According to r²SCAN+rVV10, a surface Ru atom (bonded to H and 9 Ru, and to C of the adsorbate; level with the adsorbate-free surface's top heavy atom; one of 4 alike) beside intact adsorbed HfCp2Me2 on bare Ru(0001) (coverage 0.99 per nm²) (remark: partly dissociated, with a bond stretched by over 18%) has a bond length Ru-H of 1.92 Å, a shortest bond length Ru-Ru of 2.58 Å, a longest bond length Ru-Ru of 2.74 Å and a bond length Ru-C (to the adsorbate) of 2.34 Å.